DFT results

1. AlInN₂(11-20) slab (space group P3m1, No. 156), 9.9 Å slab: HSE06@PBE E_vac − E_VBM 6.08 eV
2. SnSiO₄(1 1 0) slab (space group C222₁, No. 20), 15.8 Å slab: PBE E_vac − E_VBM 8.25 eV